{"compound": "polar Pca2₁ phase of Hf0.5Zr0.5O2 with 3.12 cat.% Ce", "system": "fully relaxed, one Zr16Hf15CeO64 SQS, lowest unconstrained polarization switching pathway found for 32 f.u.", "method": "DFT-PBEsol", "remark": "not checked against measurements; its saddle is one of uniform reversal", "energy barrier to polarisation reversal, ΔE_b [meV per formula unit]": 50.6}
{"compound": "polar Pca2₁ HfO2 containing Ba on 3.12% of cation sites together with compensating O-site vacancies on 1.56% of O sites", "system": "(001) film, in-plane biaxial strain +1%, a single quasi-random Hf31BaO63 configuration, best (lowest) unconstrained path found for reversing P in 32 f.u.", "method": "DFT (LDA)", "remark": "not checked against measurements; the path passes a structure below both polar states", "energy barrier to polarisation reversal, ΔE_b [meV per formula unit]": 31.8}